LuAl3B4O12 (space group R32, #155); r2SCAN shifted to the HSE06 gap; n(E ⊥ c) at 589 nm: 1.75; n (E ∥ c, λ = 589 nm): 1.69
bismuth orthoniobate (space group C2/c, #15); r2SCAN shifted to the HSE06 gap with spin–orbit coupling; refractive index (589 nm, 22° from c): 2.13; real part of the refractive index for E ∥ b at 589 nm: 2.60; index of refraction at 43° to the a-axis for a wavelength of 589 nm: 2.62
MgLiFrPo2 (space group I-4m2, #119); r2SCAN shifted to the HSE06 gap with spin–orbit coupling; n(E ⊥ c) at 589 nm: 2.73; n (E ∥ c, λ = 589 nm): 2.67
potassium indium fluoride KIn2F8 (space group C2/m, #12); r2SCAN shifted to the HSE06 gap; real part of the refractive index for E ∥ b at 589 nm: 1.53; index of refraction at 29° to the a-axis for a wavelength of 589 nm: 1.53; refractive index (589 nm, 24° from c): 1.82
Na3MoO3N (space group Pmn21); r2SCAN shifted to the HSE06 gap; n_a(589 nm): 1.76; real part of the refractive index for E ∥ b at 589 nm: 1.76; n (E ∥ c, λ = 589 nm): 1.95
C19H13ClO (space group Pc); r2SCAN+rVV10 shifted to the HSE06 gap; refractive index (589 nm, 23° from c): 1.59; real part of the refractive index for E ∥ b at 589 nm: 2.29; index of refraction at 29° to the a-axis for a wavelength of 589 nm: 2.35
YbP2N4 (space group Cc, #9); r2SCAN shifted to the HSE06 gap; real part of the refractive index for E ∥ b at 589 nm: 2.21; refractive index (589 nm, 23° from c): 2.25; index of refraction at 16° to the a-axis for a wavelength of 589 nm: 2.32
K3Sm3ThSe8 (space group R-3m); r2SCAN+rVV10 shifted to the HSE06 gap; n(E ⊥ c) at 589 nm: 2.53; n (E ∥ c, λ = 589 nm): 2.29
InTaTe2O8 (space group Pca2_1, #29); r2SCAN shifted to the HSE06 gap; n_a(589 nm): 2.25; real part of the refractive index for E ∥ b at 589 nm: 2.14; n (E ∥ c, λ = 589 nm): 2.19
rubidium potassium bismuth chloride RbK2BiCl6 (space group R3, #146); r2SCAN+rVV10 shifted to the HSE06 gap; n(E ⊥ c) at 589 nm: 1.75; n (E ∥ c, λ = 589 nm): 1.74
MnOF (space group P4_12_12, #92); r2SCAN+U shifted to the HSE06 gap; n(E ⊥ c) at 589 nm: 2.40; n (E ∥ c, λ = 589 nm): 2.45
magnesium cadmium selenide MgCdSe2 (space group Cm, #8); r2SCAN+rVV10 shifted to the HSE06 gap; refractive index (589 nm, 3° from c): 2.40; real part of the refractive index for E ∥ b at 589 nm: 2.41; refractive index nearly perpendicular to (100) at a wavelength of 589 nm: 2.43
barium yttrium copper telluride BaYCuTe3 (space group Cmcm, #63); r2SCAN+rVV10 shifted to the HSE06 gap; n_a(589 nm): 3.26; real part of the refractive index for E ∥ b at 589 nm: 3.18; n (E ∥ c, λ = 589 nm): 3.28
C6H10Cl4CuN8 (space group P21/c); r2SCAN+rVV10 shifted to the HSE06 gap; refractive index (589 nm, 9° from c): 1.68; refractive index nearly perpendicular to (100) at a wavelength of 589 nm: 1.76; real part of the refractive index for E ∥ b at 589 nm: 1.84
Sr2AmO4 (space group Pbam); r2SCAN shifted to the HSE06 gap; n_a(589 nm): 1.94; real part of the refractive index for E ∥ b at 589 nm: 2.00; n (E ∥ c, λ = 589 nm): 2.00
Cr2SeS2 (space group Immm); r2SCAN shifted to the HSE06 gap; n_a(589 nm): 4.17; real part of the refractive index for E ∥ b at 589 nm: 1.70; n (E ∥ c, λ = 589 nm): 4.01
manganese scandium sulfide Mn2ScS4 (space group P4_1, #76); r2SCAN shifted to the HSE06 gap; n(E ⊥ c) at 589 nm: 3.09; n (E ∥ c, λ = 589 nm): 3.62
bismuth copper vanadium oxide Bi2CuVO7 (space group P-1, #2); r2SCAN shifted to the HSE06 gap; refractive index at 589 nm in a direction 8° from the b axis: 1.97; refractive index (589 nm, 38° from c): 2.21; index of refraction at 23° to the a-axis for a wavelength of 589 nm: 2.50
erniggliite (SnTl2As2S6); r2SCAN+rVV10 shifted to the HSE06 gap; n(E ⊥ c) at 589 nm: 3.33; n (E ∥ c, λ = 589 nm): 3.10
thallium titanium oxide Tl2Ti2O5 (space group C2/m, #12); r2SCAN shifted to the HSE06 gap; real part of the refractive index for E ∥ b at 589 nm: 2.29; index of refraction at 41° to the a-axis for a wavelength of 589 nm: 2.31; refractive index (589 nm, 34° from c): 2.51
potassium lithium hafnium sulfide K2Li2HfS4 (space group C2/m, #12); r2SCAN shifted to the HSE06 gap; n (E ∥ c, λ = 589 nm): 2.23; refractive index at 589 nm normal to the bc plane: 2.34; real part of the refractive index for E ∥ b at 589 nm: 2.43
C12H24CdN10O10 (space group P-1, #2); r2SCAN+rVV10 shifted to the HSE06 gap; refractive index at 589 nm in a direction 30° from the b axis: 1.49; refractive index (589 nm, 50° from c): 1.82; refractive index (589 nm, 44° from c): 1.86
C10H13NO2S (space group P-1, #2); r2SCAN+rVV10 shifted to the HSE06 gap; index of refraction at 37° to the a-axis for a wavelength of 589 nm: 1.60; refractive index (589 nm, 43° from c): 1.77; refractive index at 589 nm in a direction 52° from the b axis: 1.85
dicobalt diphosphate (space group C2/c, #15); r2SCAN+U shifted to the HSE06 gap; refractive index (589 nm, 32° from c): 1.69; index of refraction at 49° to the a-axis for a wavelength of 589 nm: 1.72; real part of the refractive index for E ∥ b at 589 nm: 1.75